Calculated properties

| formula | symmetry | case | method | result |
|---|---|---|---|---|
| PdTlF3 | Pm-3m, No. 221 | mercury dopant on a thallium site (HgTl), 1 out of 8 | r2SCAN | a-axis lattice constant 4.255 Å; mean dopant-site bond length (CN = 12) 3.133 Å; change in average atomic volume -1.248 % |
| Sn2Sb2Te5 | P-3m1, No. 164 | germanium dopant on an antimony site (GeSb), 1 out of 8 | r²SCAN+rVV10 | a-axis lattice constant 4.330 Å; cell length c 17.66 Å; mean dopant-site bond length (CN = 6) 3.042 Å; change in average atomic volume -1.865 % |